Simulation summary

SnGe<sub>2</sub>(100) slab (space group I-4m2), H-passivated thin film, t = 8.4 Å | DFT-HSE06 (remark: doubtful: it includes the strain energy of another functional's geometry) | surface energy γ relative to the bulk crystal and gas-phase H<sub>2</sub>: 0.335 J/m^2
SnSi2Ge3 (space group C2/m), (110) surface, 7.9 Å film, hydrogen-capped | LAK (remark: doubtful: it includes the strain energy of another functional's geometry) | surface energy γ relative to the bulk crystal and gas-phase H<sub>2</sub>: 0.155 J/m^2